compound, case, functional, remark, energy barrier measured from the adsorbed state [eV], apparent activation energy (TS relative to the separated reactants) [eV], reverse barrier from the adsorbed products [eV], "overall activation energy, largest rise from any state to a later one, with desorption included [eV]"
α-cristobalite SiO2(101) terminated by 4.9 non-geminal single silanol groups per nm², "reaction O-Co(iPr-amd)* + H2 → O-CoH* + HiPr-amd (co-reactant's ligand exchange; following O-H* + Co(iPr-amd)2 → O-Co(iPr-amd)* + HiPr-amd; the grafted Co is bonded to one O and one OH of the surface; iPr-amd = N,N'-diisopropylacetamidinato), surface supercell of 1.63 nm²", RPBE//r2SCAN+rVV10, r2SCAN+rVV10 missed its lab check on barriers; the reference surface isn't in its lowest form; the reference surface relaxed to a lower form, 0.60, 0.66, 0.56, 0.66